Simulation summary

* α-GeTe, interstitial fluorine atom: DD-RSH-CAM distance from the F atom to its nearest neighbour, Ge (charge -1) 2.21 Å
* alpha-quartz GeO$_{2}$, interstitial fluorine atom: DD-RSH-CAM (remark: the guest may have taken a host atom's site; this charge state isn't settled) distance from the F atom to its nearest neighbour, Ge (charge +3) 1.83 Å, distance from the F atom to its nearest neighbour, Ge (charge +2) 1.82 Å